Computed values

With r2SCAN+rVV10, we obtain for RuMn₂V₃ (space group P4/mmm, No. 123) a crystallographic density Dx of 7.63 g/cm^3, a decomposition energy (negative if stable) of 20 meV per atom, a cohesive energy (E_coh) of 4.98 eV per atom and a Fermi-level density of states of 0.64 per eV per atom.
Calculations on Sn₄Ac₂Ca₃ (space group P2₁/c, No. 14) with r²SCAN yield a crystallographic density Dx of 5.90 g/cm^3, a decomposition energy (negative if stable) of -88 meV per atom and a cohesive energy (E_coh) of 3.81 eV per atom.
Calculations on chalcopyrite NaPN₂ with r²SCAN yield a crystallographic density Dx of 3.16 g/cm^3 and a decomposition energy (negative if stable) of -205 meV per atom.
With r²SCAN, we obtain for VTeI (space group I-4m2, No. 119) a crystallographic density Dx of 5.66 g/cm^3, a decomposition energy (negative if stable) of 84 meV per atom and a cohesive energy (E_coh) of 3.35 eV per atom.
With r²SCAN, we obtain for CoNbAs (space group Pnma, No. 62) a crystallographic density Dx of 9.01 g/cm^3, a decomposition energy (negative if stable) of 32 meV per atom, a cohesive energy (E_coh) of 5.17 eV per atom and a Fermi-level density of states of 0.40 per eV per atom.
Calculations on 2H-tungsten(IV) sulfide (space group P6₃/mmc, No. 194) with optB86b-vdW yield a crystallographic density Dx of 7.60 g/cm^3 and a decomposition energy (negative if stable) of -894 meV per atom. In the lab, it shows a density of 7.4 g/cm³.
With r²SCAN, we obtain for BeCd₃Te₄ (space group I-42m, No. 121) a crystallographic density Dx of 5.63 g/cm^3, a decomposition energy (negative if stable) of 19 meV per atom and a cohesive energy (E_coh) of 2.54 eV per atom.
With r²SCAN, we obtain for CdCa₅O₆ (space group C2/m, No. 12) a crystallographic density Dx of 4.15 g/cm^3, a decomposition energy (negative if stable) of 0 meV per atom and a cohesive energy (E_coh) of 5.28 eV per atom.
Calculations on hafnium monosulfide (space group P4/nmm, No. 129) with r²SCAN yield a crystallographic density Dx of 9.97 g/cm^3, a decomposition energy (negative if stable) of 236 meV per atom, a cohesive energy (E_coh) of 6.11 eV per atom and a Fermi-level density of states of 0.30 per eV per atom.
With r²SCAN, we obtain for Zn₃Ag₂Ba (space group P6/mmm, No. 191) a crystallographic density Dx of 7.22 g/cm^3, a decomposition energy (negative if stable) of 70 meV per atom, a cohesive energy (E_coh) of 2.20 eV per atom and a Fermi-level density of states of 0.48 per eV per atom.
Calculations on Mn₄Cu₃SrO₁₂ (space group Im-3, No. 204) with r2SCAN+U+rVV10 yield a crystallographic density Dx of 6.07 g/cm^3 and a decomposition energy (negative if stable) of -7 meV per atom.
With r2SCAN+rVV10, we obtain for RbPSe3 (space group P3121) a crystallographic density Dx of 3.94 g/cm^3, a decomposition energy (negative if stable) of -12 meV per atom and a cohesive energy (E_coh) of 3.14 eV per atom.
With r2SCAN+rVV10, we obtain for Hg2ZnS3 (space group Cmc21) a crystallographic density Dx of 6.70 g/cm^3, a decomposition energy (negative if stable) of 32 meV per atom and a cohesive energy (E_coh) of 2.52 eV per atom.
With r²SCAN, we obtain for Magnéli phase tetravanadium heptoxide a crystallographic density Dx of 4.76 g/cm^3, a decomposition energy (negative if stable) of -4 meV per atom and a cohesive energy (E_coh) of 6.17 eV per atom. In the lab, V4O7 (P-1) shows a cohesive energy of 6.0567 eV per atom (triclinic, 0 K).
With r²SCAN, we obtain for HfNa₂Te₃ (space group C2/m, No. 12) a crystallographic density Dx of 5.62 g/cm^3, a decomposition energy (negative if stable) of -47 meV per atom and a cohesive energy (E_coh) of 3.66 eV per atom.
Calculations on Sc2Ni2Zn (space group Immm) with r²SCAN yield a crystallographic density Dx of 5.79 g/cm^3, a decomposition energy (negative if stable) of -19 meV per atom, a cohesive energy (E_coh) of 4.25 eV per atom and a Fermi-level density of states of 0.59 per eV per atom.
Calculations on Sc5SiTe4 (space group I4/m) with r2SCAN+rVV10 yield a crystallographic density Dx of 5.19 g/cm^3, a decomposition energy (negative if stable) of 20 meV per atom, a cohesive energy (E_coh) of 4.85 eV per atom and a Fermi-level density of states of 0.43 per eV per atom.
With optB86b-vdW, we obtain for Sn₂Ir₂Mg (space group P-3m1, No. 164) a crystallographic density Dx of 11.32 g/cm^3, a decomposition energy (negative if stable) of 31 meV per atom and a Fermi-level density of states of 0.40 per eV per atom.
With GGA-PBEsol, we obtain for tin triphosphide (space group R-3m, No. 166) a crystallographic density Dx of 4.34 g/cm^3, a decomposition energy (negative if stable) of -21 meV per atom and a Fermi-level density of states of 0.25 per eV per atom. Experiment gives it a density of 4.1 g/cm³ (273 K).
Calculations on PbNi₆Y₁₂ (space group Im-3, No. 204) with r²SCAN yield a crystallographic density Dx of 5.82 g/cm^3, a decomposition energy (negative if stable) of -8 meV per atom, a cohesive energy (E_coh) of 4.59 eV per atom and a Fermi-level density of states of 0.85 per eV per atom.
Calculations on Ag₃MgLi (space group P2₁/m, No. 11) with r²SCAN yield a crystallographic density Dx of 6.92 g/cm^3, a decomposition energy (negative if stable) of 3 meV per atom, a cohesive energy (E_coh) of 2.54 eV per atom and a Fermi-level density of states of 0.28 per eV per atom.
With r2SCAN+rVV10, we obtain for hexagonal barium zirconium selenide (space group P6₃/mmc, No. 194) a crystallographic density Dx of 5.45 g/cm^3, a decomposition energy (negative if stable) of 76 meV per atom, a cohesive energy (E_coh) of 5.15 eV per atom and a Fermi-level density of states of 0.04 per eV per atom.
With r²SCAN, we obtain for Li4ZnGa (space group Cmcm) a crystallographic density Dx of 3.01 g/cm^3, a decomposition energy (negative if stable) of 18 meV per atom, a cohesive energy (E_coh) of 1.98 eV per atom and a Fermi-level density of states of 0.31 per eV per atom.
Calculations on MoHfN (space group P-62m, No. 189) with r²SCAN yield a crystallographic density Dx of 12.39 g/cm^3, a decomposition energy (negative if stable) of 1026 meV per atom, a cohesive energy (E_coh) of 5.88 eV per atom and a Fermi-level density of states of 0.27 per eV per atom.
Calculations on Al₃TiY₂ (space group R-3m, No. 166) with GGA-PBEsol yield a crystallographic density Dx of 4.16 g/cm^3, a decomposition energy (negative if stable) of -8 meV per atom and a Fermi-level density of states of 0.65 per eV per atom.
Calculations on sodium orthostannate (space group P-1, No. 2) with r2SCAN+rVV10 yield a crystallographic density Dx of 3.46 g/cm^3, a decomposition energy (negative if stable) of 42 meV per atom and a cohesive energy (E_coh) of 3.89 eV per atom.
Calculations on cobalt monoboride (space group Pnma, No. 62) with GGA-PBEsol yield a crystallographic density Dx of 7.70 g/cm^3, a decomposition energy (negative if stable) of -173 meV per atom and a Fermi-level density of states of 0.10 per eV per atom. Experiment gives it a density of 7.32 g/cm³ (orthorhombic).
With r²SCAN, we obtain for Sc₂La₂O₅ (space group Imma, No. 74) a crystallographic density Dx of 5.68 g/cm^3, a decomposition energy (negative if stable) of 88 meV per atom, a cohesive energy (E_coh) of 6.81 eV per atom and a Fermi-level density of states of 0.04 per eV per atom.
With r2SCAN+rVV10, we obtain for LiBS₃ (space group Pnma, No. 62) a crystallographic density Dx of 2.40 g/cm^3, a decomposition energy (negative if stable) of 30 meV per atom and a cohesive energy (E_coh) of 4.16 eV per atom.
Calculations on lithium borocarbide (space group P6₃/mmc, No. 194) with r2SCAN+rVV10 yield a crystallographic density Dx of 2.18 g/cm^3, a decomposition energy (negative if stable) of -88 meV per atom and a cohesive energy (E_coh) of 5.66 eV per atom.
With HSE, we obtain for Ge₂Te₃ (space group P-31m, No. 162) a crystallographic density Dx of 5.67 g/cm^3 and a decomposition energy (negative if stable) of 46 meV per atom.
With r²SCAN, we obtain for Al₃FeSc₃Ge₂ (space group P-62m, No. 189) a crystallographic density Dx of 4.53 g/cm^3, a decomposition energy (negative if stable) of -27 meV per atom, a cohesive energy (E_coh) of 4.61 eV per atom and a Fermi-level density of states of 0.16 per eV per atom.